Simulation summary

1. non-crystalline Ta0.66Al0.34O2.16: r²SCAN+rVV10 (remark: a learned potential made the glass) mass density 6.480 g/cm3, modulus of elasticity in tension 96.0 GPa, mean cationic coordination number ⟨CN⟩ 5.20, average bond distance 1.906 angstrom, ΔE_form -3.07 eV atom⁻¹
2. amorphous La30Si15Te55 oxide: r2SCAN (remark: a learned potential made the glass) static relative permittivity εr 17.2
3. amorphous Ga28Ge14Te58: r2SCAN (remark: a learned potential made the glass) static relative permittivity εr 16.7
4. non-crystalline Ag0.05Si0.14Sb0.19Se0.62: r²SCAN+rVV10 (remark: a learned potential made the glass) mass density 4.564 g/cm3, modulus of elasticity in tension 18.3 GPa, average coordination number 2.74, average bond distance 2.500 angstrom, ΔE_form -0.250 eV atom⁻¹
5. non-crystalline Si0.71Zn0.29O1.71: r²SCAN with HSE06's shift (remark: a learned potential made the glass) calculated Tauc band gap 4.76 eV, refractive index n at λ = 633 nm 1.547
6. non-crystalline B-H-N (27 at.% H and 27 at.% N, balance B, mass density 2.744 g cm⁻³): r2SCAN (remark: a learned potential made the glass) static relative permittivity εr 8.95
7. non-crystalline Si0.59B0.24Zr0.17O1.88: r2SCAN (remark: a learned potential made the glass) static relative permittivity εr 5.70
8. non-crystalline Hf0.79Te0.21O2: r²SCAN+rVV10 (remark: a learned potential made the glass) mass density 8.300 g/cm3, modulus of elasticity in tension 114 GPa, mean cationic coordination number ⟨CN⟩ 5.85, average bond distance 2.085 angstrom, ΔE_form -3.16 eV atom⁻¹
9. amorphous As19Te52.6Se28.4: HSE06 (remark: a learned potential made the glass) calculated bandgap without tail states 1.47 eV
10. non-crystalline Ge0.13Sb0.4Se0.47: r²SCAN with HSE06's shift (remark: a learned potential made the glass; this method failed a lab check: Tauc gap, between like materials) calculated Tauc band gap 0.791 eV
11. amorphous Si93Zr7 oxynitride with 45% N: r2SCAN (remark: a learned potential made the glass) static relative permittivity εr 7.08
12. amorphous Si42Sr29Y29 oxide: a learned potential mass density 3.909 g/cm3, number density 68.62 atoms/nm³, mean cationic coordination number 5.636
13. non-crystalline In0.42Sn0.24Hf0.22Zn0.12O1.67: r²SCAN with HSE06's shift (remark: a learned potential made the glass) refractive index n at λ = 633 nm 2.069
14. amorphous Sb56Se44: r²SCAN+rVV10 (remark: a learned potential made the glass) mass density 5.541 g/cm3, modulus of elasticity in tension 23.8 GPa, average coordination number 2.70, average bond distance 2.730 angstrom, ΔE_form -0.0908 eV atom⁻¹
15. amorphous La60Si40 oxide: HSE06 (remark: a learned potential made the glass) calculated gap with tail states 5.56 eV
16. amorphous Si44H39N17 at 2.139 g/cm³: r²SCAN with HSE06's shift (remark: a learned potential made the glass; this method failed a lab check: refractive index) refractive index n at λ = 633 nm 2.637
17. non-crystalline SiAlOxNy (Si:Al = 87:13, O:N = 13:87): r²SCAN+rVV10 (remark: a learned potential made the glass) mass density 3.033 g/cm3, modulus of elasticity in tension 239 GPa, mean cationic coordination number ⟨CN⟩ 4.02, average bond distance 1.747 angstrom, ΔE_form -1.32 eV atom⁻¹
18. non-crystalline Ga0.07Se0.93: r²SCAN+rVV10 (remark: a learned potential made the glass) mass density 4.278 g/cm3, modulus of elasticity in tension 13.4 GPa, average coordination number 2.20, average bond distance 2.374 angstrom, ΔE_form -0.0189 eV atom⁻¹
19. amorphous Si89Sr11 oxynitride with 33% N: r²SCAN with HSE06's shift (remark: a learned potential made the glass) calculated Tauc band gap 5.14 eV, refractive index n at λ = 633 nm 1.650
20. amorphous Hf43Zr24La6Te27 oxide: r²SCAN with HSE06's shift (remark: a learned potential made the glass) calculated Tauc band gap 4.17 eV, refractive index n at λ = 633 nm 2.107
21. non-crystalline SiBOxNy (Si:B = 81:19, O:N = 27:73): r2SCAN (remark: a learned potential made the glass) static relative permittivity εr 6.90
22. non-crystalline Ge0.43Te0.17Se0.4: r²SCAN+rVV10 (remark: a learned potential made the glass) mass density 4.820 g/cm3, modulus of elasticity in tension 23.6 GPa, average coordination number 2.86, average bond distance 2.514 angstrom, ΔE_form -0.0972 eV atom⁻¹
23. non-crystalline Ge0.31As0.35Se0.34: r²SCAN with HSE06's shift (remark: a learned potential made the glass; this method failed a lab check: Tauc gap, between like materials) calculated Tauc band gap 0.846 eV
24. a-Fe0.53Ta0.18Co0.1Si0.19: r2SCAN (remark: a learned potential made the glass) mass density 9.501 g/cm3, average coordination number 12.4, average bond distance 2.638 angstrom, ΔE_form -0.0724 eV atom⁻¹